First-principles data

r2SCAN gives 4H-SiC (P63mc) with Sb on 6.25% of the Si sites (3.0×10²¹ cm⁻³) (periodic array of neutral dopants, site beside 4 C (quasi-cubic), at the undoped r2SCAN lattice, site symmetry 3m, no spin-orbit coupling) (remark: not checked against measurements; another form is close in energy, and other methods may prefer it) a shift on doping of the lowest level into which the conduction band edge splits of -0.247 eV, a spectral weight of the lowest level into which the conduction band edge splits of 83 %, a shift on doping of the second-lowest level into which the conduction band edge splits of 0.015 eV and a spectral weight of the second-lowest level into which the conduction band edge splits of 9 %.
r2SCAN-D4/SMD//B3LYP-D4 with no outer waters predicts that the aqueous conversion of [Hf(HPO4)(OH)2(H2O)3] (pentagonal bipyramidal, singlet, ligand bound by 2 phosphoryl O, protonated at phosphoryl O) to [Hf(HPO4)(OH)2(H2O)3] (octahedral, singlet, ligand bound by 1 phosphoryl O, protonated at phosphoryl O) (ligand, in any protonation state: phosphate) (remark: not checked against measurements) has a standard Gibbs energy change at 25 °C of 5.1 kJ/mol.
PBEsol gives Pt solute atom at the Σ9 (114) symmetric tilt grain boundary about the [1-10] axis in body-centred cubic Mo (area per solute atom of 0.84 nm²) (remark: only its sign in r2SCAN was checked against measurements) a Rice-Wang change in the work of separation per solute atom (negative if embrittling) (solute at its most stable site on either fracture surface) of -0.33 eV.
HSE06 + Boltzmann transport with a constant mean free path gives rutile-type TaO2 (DFT-r2SCAN optimised crystal structure) (remark: the same calculation in r2SCAN missed its lab check; the lattice has imaginary phonons at 295 K in one or more functionals; so anisotropic that a polycrystal's value can lie far from the mean) an ordinary weak-field Hall coefficient at 295 K (negative if electron-like) (field along a) of -2.90 ×10⁻¹⁰ m³/C, an ordinary weak-field Hall coefficient at 295 K (negative if electron-like) (field along c) of -14.0 ×10⁻¹⁰ m³/C and an ordinary weak-field Hall coefficient at 295 K (negative if electron-like) (averaged over directions) of -6.61 ×10⁻¹⁰ m³/C.
a collision-limit estimate on ωB97M-V//PBE0-D3(BJ) predicts that the gas-phase reaction AlBr3(NCMe) → AlBr3 + MeCN (NCMe: acetonitrile) (remark: not checked against measurements) has a log10 of an upper bound on the high-pressure rate constant in s⁻¹ (200 °C) of 5.2, a log10 of an upper bound on the high-pressure rate constant in s⁻¹ (300 °C) of 7.4 and a log10 of an upper bound on the high-pressure rate constant in s⁻¹ (400 °C) of 8.9.
HSE06+rVV10 on r2SCAN+rVV10 geometries predicts that Ni adatom on free-standing 1H-MoS2 monolayer with a Mo monovacancy (adsorption geometry, 80-atom sheet under periodic boundary conditions) has a highest filled level relative to the vacuum (on the atom's side) of -6.07 eV and a lowest empty level relative to the vacuum (on the atom's side) of -4.95 eV.
scalar-relativistic r2SCAN gives a single gas-phase pair of neutral Na and Rh atoms (lowest-energy electronic solution found, interaction potential in units of the bare nucleus–nucleus Coulomb energy) (remark: not checked against measurements) a screening function (1.1 Å apart) of 0.00791, a screening function (1.2 Å apart) of 0.00541, a screening function (1.3 Å apart) of 0.00368, a screening function (1.4 Å apart) of 0.00251, a screening function (1.5 Å apart) of 0.00173 and a screening function (1.6 Å apart) of 0.00121.
r2SCAN predicts that an O atom (bonded to 3 Ga; 3.68 Å from the defect) at interstitial H (charge -1; as a hydroxyl; nearest metals Ga at 2.4 Å, Ga at 2.6 Å, Ga at 2.6 Å, Ga at 2.8 Å and Zn at 2.8 Å) in amorphous Ga-Zn oxide (Ga:Zn = 5:1) (remark: not checked against measurements; a learned potential made the glass; it may ionize in a larger cell; metals trap two of the electrons, and in HSE06 such forms are almost never as stable as charge +1; includes a lasting rearrangement of the glass; without the cell's charged background, about 0.2 eV higher per unit of positive charge; with the core hole its sign may differ) has an initial-state O 1s binding-energy shift (relative to its element's mean in the defect-free film) of 0.38 eV and an initial-state O 1s binding-energy shift (relative to the same atom without the defect) of 0.14 eV.
HSE06 (partly with r2SCAN force constants) + T-matrix and Boltzmann transport gives P on O's site in ZnInGaO4 (R3m) (ordered model, (3 Ga + 1 Zn)-coordinated O site, charge -1, no free-carrier scattering, 1e20 defects/cm³, averaged over directions) (remark: the same calculation in r2SCAN missed its lab check on dopants that give free carriers; the defect's scattering is probably a little low; the real, disordered material conducts heat much less well) a lattice thermal conductivity at 300 K (free paths limited by boundaries to 20 nm) of 4.67 W/(m K), a lattice thermal conductivity at 300 K (free paths limited by boundaries to 100 nm) of 7.23 W/(m K) and a lattice thermal conductivity at 300 K (free paths limited by boundaries to 1000 nm) of 11.1 W/(m K).
HSE06 predicts that silicon on the oxygen site in ceria (CeO2) (Δμ_i = 0 for all elements, relative to the elemental phases) (remark: an unsure finite-size correction; not checked against measurements) has a formation energy with Fermi level in mid gap of -3.52 eV, a most stable charge with Fermi level in mid gap of 6 e and a formation energy with Fermi level at valence band top (charge +6) of -14.40 eV.
HSE06 (partly with r2SCAN force constants) + T-matrix and Boltzmann transport predicts that silicon on the gallium site in zinc blende GaP (BTE-RTA, T = 300 K, q = +1, n_def = 1e20 cm⁻³, carrier-phonon scattering not included) (remark: the same calculation in r2SCAN missed its lab check on dopants that give free carriers; the defect's scattering is probably a little low) has a phonon frequency (below which 50% of the heat is carried) of 1.9 THz and a phonon mean free path (below which 50% of the heat is carried) of 770 nm.
r2SCAN gives oxygen vacancy (V_O) close to the interface between amorphous SiO2 and amorphous InGaZnO4 (model 2) (6.6 Å into the amorphous InGaZnO4 from interface 1, total charge +1, reaction: H in the O vacancy → the vacancy + H on a nearby anion) (remark: one path at one site in one model; not checked against measurements) a forward barrier of 1.39 eV.
r2SCAN-D4/SMD//B3LYP-D4 predicts that the aqueous reaction H3PO4 + Ga(OH)2(OGaF2(H2O))(H2O) → P(O)(OH)2(OGaF2(H2O)) + Ga(OH)3(H2O) (undissociated molecules at 1 mol/L in pure water, no explicit solvent) (remark: checked against only a few measurements) has a Gibbs energy of reaction at 25 °C of 11.6 kJ/mol.
PBE0-D3(BJ)//ωB97X-D3(BJ) predicts that the gas-phase dissociation Co(OAc) → Co + OAc (remark: not checked against measurements) has a bond dissociation energy at 0 K of 3.61 eV.
LAK ΔSCF on r2SCAN geometries predicts that a Zn atom (neighbours O at 1.93, 1.93 and 2.01 Å; H at 1.78 Å; nearest metal Zn at 2.71 Å; 1.78 Å from the defect) at an O vacancy holding one H (charge +1; as H on metal; the missing O was bonded to 4 Zn; nearest metals Zn at 1.8 Å, Zn at 1.9 Å, Zn at 1.9 Å, Zn at 2.7 Å and Ga at 3.8 Å) in amorphous Ga-Zn-O with Ga:Zn = 1:5 (remark: not checked against measurements; a learned potential made the glass; without the cell's charged background, about 0.2 eV higher per unit of positive charge) has a core-level Zn 2p binding-energy shift (relative to its element's mean in the defect-free film) of 0.51 eV.
HISS gives Cl_i in a-In-Ga-Zn-O (In:Ga:Zn = 1:3:2) (site where the -1 charge state is a chloride anion, Cl coordinated to one Ga at 2.39 Å and two Zn at 2.49 and 2.64 Å, E_F at the conduction band edge, with respect to 1/2 Cl2) (remark: a learned potential made the glass; not checked against measurements; one site in one model) a formation energy (charge -1) of -1.49 eV.